| compound | space group | case | method | result |
|---|---|---|---|---|
| trigonal Au2Mg2Ca3P4 | P-3m1, no. 164 | 197Au Mössbauer spectrum | r2SCAN meta-GGA | Au Mössbauer ΔE_Q 5.67 mm/s; electric field gradient V_zz at Au 53.4 ×10²¹ V/m²; asymmetry parameter of the electric field gradient at Au 0.00 |
| tetragonal AuAgPd | I4mm, no. 107 | 197Au Mössbauer spectrum | r2SCAN meta-GGA | Au Mössbauer ΔE_Q 0.23 mm/s; electric field gradient V_zz at Au 2.17 ×10²¹ V/m²; asymmetry parameter of the electric field gradient at Au 0.00 |
| monoclinic AuK6Cl5 | C2/m, no. 12 | 197Au Mössbauer spectrum | r2SCAN+rVV10 | Au Mössbauer ΔE_Q -0.03 mm/s; electric field gradient V_zz at Au -0.26 ×10²¹ V/m²; asymmetry parameter of the electric field gradient at Au 0.25 |
| orthorhombic Ir2TaMg | Pmmm, no. 47 | 193Ir Mössbauer spectrum | r2SCAN meta-GGA | Ir Mössbauer ΔE_Q 2.66 mm/s; electric field gradient V_zz at Ir 16.3 ×10²¹ V/m²; asymmetry parameter of the electric field gradient at Ir 0.59 |
| Y3IrAu2Zn3 | P-62m | 197Au Mössbauer spectrum | r2SCAN meta-GGA | Au Mössbauer ΔE_Q 0.88 mm/s; electric field gradient V_zz at Au 8.26 ×10²¹ V/m²; asymmetry parameter of the electric field gradient at Au 0.00 |
| orthorhombic IrCr5 | Cmmm, no. 65 | 193Ir Mössbauer spectrum | r2SCAN meta-GGA | Ir Mössbauer ΔE_Q 1.62 mm/s; electric field gradient V_zz at Ir 10.4 ×10²¹ V/m²; asymmetry parameter of the electric field gradient at Ir 0.30 |
| MgIrCl6 | C2 | 193Ir Mössbauer spectrum | r2SCAN+rVV10 | Ir Mössbauer ΔE_Q 0.85 mm/s; electric field gradient V_zz at Ir 5.45 ×10²¹ V/m²; asymmetry parameter of the electric field gradient at Ir 0.29 |
| tetragonal AuRb5Br4 | I4/mmm, no. 139 | 197Au Mössbauer spectrum | r2SCAN+rVV10 | Au Mössbauer ΔE_Q 0.00 mm/s; electric field gradient V_zz at Au 0.03 ×10²¹ V/m²; asymmetry parameter of the electric field gradient at Au 0.00 |
| Sc2Rh2Au | P4/mbm | 197Au Mössbauer spectrum | r2SCAN meta-GGA | Au Mössbauer ΔE_Q 3.37 mm/s; electric field gradient V_zz at Au 31.8 ×10²¹ V/m²; asymmetry parameter of the electric field gradient at Au 0.00 |
| tetragonal IrNb4Ta5 | P4/mmm, no. 123 | 193Ir Mössbauer spectrum | r2SCAN meta-GGA | Ir Mössbauer ΔE_Q -4.80 mm/s; electric field gradient V_zz at Ir -31.2 ×10²¹ V/m²; asymmetry parameter of the electric field gradient at Ir 0.00 |
| hexagonal In2IrRhMg4 | P-6m2, no. 187 | 193Ir Mössbauer spectrum | r2SCAN meta-GGA | Ir Mössbauer ΔE_Q 0.94 mm/s; electric field gradient V_zz at Ir 6.11 ×10²¹ V/m²; asymmetry parameter of the electric field gradient at Ir 0.00 |
| trigonal AuSbTeO6 | P-31c, no. 163 | 197Au Mössbauer spectrum | r2SCAN meta-GGA | Au Mössbauer ΔE_Q -0.52 mm/s; electric field gradient V_zz at Au -4.94 ×10²¹ V/m²; asymmetry parameter of the electric field gradient at Au 0.00 |
| monoclinic AuRhBa6 | C2/m, no. 12 | 197Au Mössbauer spectrum | r2SCAN+rVV10 | Au Mössbauer ΔE_Q 0.57 mm/s; electric field gradient V_zz at Au 5.33 ×10²¹ V/m²; asymmetry parameter of the electric field gradient at Au 0.21 |
| tetragonal SnIr2Si2 | I4/mmm, no. 139 | 193Ir Mössbauer spectrum | r2SCAN meta-GGA | Ir Mössbauer ΔE_Q -2.63 mm/s; electric field gradient V_zz at Ir -17.0 ×10²¹ V/m²; asymmetry parameter of the electric field gradient at Ir 0.00 |
| Ba6PtAu | P-31c | 197Au Mössbauer spectrum | r2SCAN meta-GGA | Au Mössbauer ΔE_Q 0.19 mm/s; electric field gradient V_zz at Au 1.75 ×10²¹ V/m²; asymmetry parameter of the electric field gradient at Au 0.00 |
| orthorhombic AuBaGe2 | Cmcm, no. 63 | 197Au Mössbauer spectrum | r2SCAN meta-GGA | Au Mössbauer ΔE_Q 0.88 mm/s; electric field gradient V_zz at Au 8.32 ×10²¹ V/m²; asymmetry parameter of the electric field gradient at Au 0.07 |
| cubic Ir2La2O7 | Fd-3m, no. 227 | 193Ir Mössbauer spectrum | r2SCAN meta-GGA | Ir Mössbauer ΔE_Q -1.87 mm/s; electric field gradient V_zz at Ir -12.1 ×10²¹ V/m²; asymmetry parameter of the electric field gradient at Ir 0.11 |
| Zr3Au2Ga4 | C2/m | 197Au Mössbauer spectrum | r2SCAN meta-GGA | Au Mössbauer ΔE_Q 1.44 mm/s; electric field gradient V_zz at Au 13.6 ×10²¹ V/m²; asymmetry parameter of the electric field gradient at Au 0.04 |
| rhombohedral IrAgK2Br6 | R-3, no. 148 | 193Ir Mössbauer spectrum | r2SCAN+rVV10 | Ir Mössbauer ΔE_Q -0.34 mm/s; electric field gradient V_zz at Ir -2.19 ×10²¹ V/m²; asymmetry parameter of the electric field gradient at Ir 0.00 |
| Cu3Au2Al2 | C2/m | 197Au Mössbauer spectrum | r2SCAN meta-GGA | Au Mössbauer ΔE_Q 1.32 mm/s; electric field gradient V_zz at Au 11.4 ×10²¹ V/m²; asymmetry parameter of the electric field gradient at Au 0.73 |
| orthorhombic Au2IrLa5 | Pbam, no. 55 | 197Au Mössbauer spectrum | r2SCAN meta-GGA | Au Mössbauer ΔE_Q -3.01 mm/s; electric field gradient V_zz at Au -27.8 ×10²¹ V/m²; asymmetry parameter of the electric field gradient at Au 0.38 |
| tetragonal Zn2Au2Y | I4/mmm, no. 139 | 197Au Mössbauer spectrum | r2SCAN meta-GGA | Au Mössbauer ΔE_Q -2.30 mm/s; electric field gradient V_zz at Au -21.6 ×10²¹ V/m²; asymmetry parameter of the electric field gradient at Au 0.00 |
| orthorhombic AuNbTa2 | Cmmm, no. 65 | 197Au Mössbauer spectrum | r2SCAN meta-GGA | Au Mössbauer ΔE_Q -2.76 mm/s; electric field gradient V_zz at Au -24.7 ×10²¹ V/m²; asymmetry parameter of the electric field gradient at Au 0.57 |
| hexagonal Ga5IrSc3 | P-62m, no. 189 | 193Ir Mössbauer spectrum | r2SCAN meta-GGA | Ir Mössbauer ΔE_Q -0.64 mm/s; electric field gradient V_zz at Ir -4.12 ×10²¹ V/m²; asymmetry parameter of the electric field gradient at Ir 0.00 |